First-principles data

| Formula | Space group | Case | Functional | Remark | Result |
|---|---|---|---|---|---|
| Sc2RuAl3 | P63/mmc, hexagonal | dilute-limit La incorporation | r2SCAN | it replaces Sc | ΔH_soln (at solute saturation) 0.63 eV; volume change of the host lattice 11.0 Å³ per solute atom |
| Li3HoSb2 | P-3m1, trigonal | Vac_Sb defect | HSE06 | further charges may be stable; 4f levels left out | (+/0) thermodynamic transition level above the valence band edge 0.14 eV; (+/0) thermodynamic transition level below the conduction band edge 0.00 eV |